Calculations on Fe4CaSb12 skutterudite with r2SCAN yield an energy required to separate the solid into free neutral atoms of 3.10 eV/atom. With r²SCAN+rVV10, we obtain for B11 AuTi an energy required to separate the solid into free neutral atoms of 4.84 eV/atom. Calculations on rock-salt CsH (geometry optimized at the r²SCAN+rVV10 level) with diffusion Monte Carlo yield an energy required to separate the solid into free neutral atoms of 1.80 eV/atom. Experiment gives it a cohesive energy of 82 kcal/mol. Calculations on SbF3 [Ama2] (geometry optimized at the r²SCAN+rVV10 level) with diffusion Monte Carlo yield an energy required to separate the solid into free neutral atoms of 3.80 eV/atom. When it is measured, the cohesive energy is 352 kcal/mol, or 3.82 eV per atom (298 K). Calculations on ThS [Fm-3m] with r2SCAN yield an energy required to separate the solid into free neutral atoms of 6.46 eV/atom. In the lab, ThS (Fm-3m) shows a cohesive energy of 6.55 eV per atom (heat of atomization). With AFQMC, we obtain for galena (PbS) (geometry optimized at the r²SCAN+rVV10 level) an energy required to separate the solid into free neutral atoms of 3.78 eV/atom. Experiment gives PbS (Fm-3m) a cohesive energy of 574.2 kJ/mol (298 K). Calculations on rock-salt RbH (geometry optimized at the r²SCAN+rVV10 level) with diffusion Monte Carlo yield an energy required to separate the solid into free neutral atoms of 1.84 eV/atom. As measured, it has a cohesive energy of 1.82 eV per atom. With r2SCAN, we obtain for monoclinic CuF2 [P21/c] an energy required to separate the solid into free neutral atoms of 3.72 eV/atom. Experiment gives it a cohesive energy of 3.55 eV per atom (heats of formation). Calculations on 1T-PtS2 [P-3m1] (on the r2SCAN+rVV10 structure) with diffusion Monte Carlo yield an energy required to separate the solid into free neutral atoms of 4.10 eV/atom. In the lab, it shows a cohesive energy of 4.25 eV per atom (heats of formation). Calculations on Sc5Sn3 [P63/mcm] with r2SCAN yield an energy required to separate the solid into free neutral atoms of 4.47 eV/atom. With r2SCAN, we obtain for LuNiC2 [Amm2] an energy required to separate the solid into free neutral atoms of 6.47 eV/atom. With r²SCAN+rVV10, we obtain for Ag3PO4 [P-43n] an energy required to separate the solid into free neutral atoms of 4.30 eV/atom. With RPA, we obtain for half-Heusler SnIrMn (r2SCAN-optimized structure) an energy required to separate the solid into free neutral atoms of 4.61 eV/atom. Calculations on half-Heusler CoHfSb [F-43m] with r²SCAN+rVV10 yield an energy required to separate the solid into free neutral atoms of 5.53 eV/atom. Calculations on orthorhombic Ba2SiO4 [Pnma] with r²SCAN+rVV10 yield an energy required to separate the solid into free neutral atoms of 6.28 eV/atom. With r2SCAN, we obtain for 3R-ZrCl2 an energy required to separate the solid into free neutral atoms of 4.72 eV/atom.